{"compound": "Sc2Ga2AlN5", "space_group": "R3m", "method": "PBEsol", "hole effective mass (harmonic mean over directions) [m_e]": 0.670}
{"compound": "Si5C", "space_group": "I-4m2", "system": "+1% uniaxial strain along [001]", "method": "r2SCAN", "DOS near E_F (about ±0.2 eV) [states/eV per atom]": 0.034}